Simulation summary

W(110) (clean surface), surface W atom (bonded to 10 W, and to N of the adsorbate; 0.1 Å above the adsorbate-free surface's top heavy atom; one of 2 alike) beside reacted Sn(NMe2)4 (split into C4H12N2Sn (on W) and 2 × C2H6N (on W)), θ = 0.88 nm⁻² by PBEsol ΔSCF on r²SCAN+rVV10 geometries (remark: its lab check passed, but had no case like this; other products may be lower) -> core-level W 4f7/2 binding energy (from the Fermi level, calibrated to one measured line) 31.21 eV, core-level W 4f7/2 binding-energy shift (relative to the substrate's own line) -0.18 eV